DFT results

formula & space group & case & theory & remark & result \\
\hline
Ru$_5$Rh & #8 & (010) facet, slab thickness = 8.1 Å & SOGGA & - & density of states within about 0.2 eV of the Fermi level 1.495 states/eV per atom \\
Ag$_2$CuAl$_2$ & #166 & (10$\bar{1}$1) facet, slab thickness = 9.9 Å & HISS & doubtful: it includes the strain energy of another functional's geometry & surface energy 1.02 J/m2 \\
BaPdZnSb$_2$ & #67 & Pb$_{\mathrm{Sb}}$ (4-fold site), substituted fraction x = 1/12 & r²SCAN+rVV10 & doubtful: it includes the strain energy of another functional's geometry & substitution energy 0.42 eV \\
ZrNb$_4$CrC$_6$ & #10 & V$_{\mathrm{Nb}}^{×}$ (site 2 of 2), 24 atoms per supercell, pure elements as reference & r2SCAN meta-GGA & not the ground state & formation energy 6.12 eV \\
MnGeO3 & C2/c & (001) surface, 5.2 Å film & HISS & not the ground state & magnetic moment 1.00 μB/atom \\
Be$_8$SeO$_7$ & #156 & - & r2SCAN meta-GGA & - & formation energy -2.49 eV/atom \\
L12 NbRu$_3$ & #221 & Cr$_{\mathrm{Ru}}$, substituted fraction x = 1/24 & MS-PBEl & doubtful & net spin moment of the cell 2.152 μB \\
VSe$_2$ & #64 & sheet, 2-layer stack & PBEsol+DMFT & - & largest lasting moment of a d shell in the paramagnet 0.663 μB; largest instantaneous moment of a d shell 1.888 μB; mass enhancement of the quasiparticles 1.720 \\